Simulation summary

crystal, system, theory, remark, ΔEB(C 1s) relative to gas-phase MeSO3H (C bound to 3 H and S) [eV]
amorphous SiO₂ with 4.1 Si-CH₃ groups/nm², "C atom (in a molecule with no bond to the surface; bonded to 3 H and S) of intact adsorbed MeSO3H, 0.69 nm⁻² coverage", HSE06 ΔSCF on r2SCAN+rVV10 geometries, "not checked against measurements; one small patch, and a learned potential made the glass", -1.95